First-principles data

We ran HSE06 hybrid DFT on the (0001) rhombohedral NdOF surface (t_film = 13.0 Å) and found that its maximum atom-resolved spin moment is 2.901 μB.

We ran HISS on MnNi14As [P4/mmm] and found that its maximum atom-resolved spin moment is 4.055 μB.

When ZnCrAlS4 [Imma] is calculated with r2SCAN meta-GGA, the maximum atom-resolved spin moment is 2.872 μB.

We ran DFT (PBEsol) on S substituting for Cl in Rb2AuCl [R-3m] (1 in 7) (remark: doubtful: two programs disagree under PBEsol) and found that its maximum atom-resolved spin moment is 0.463 μB.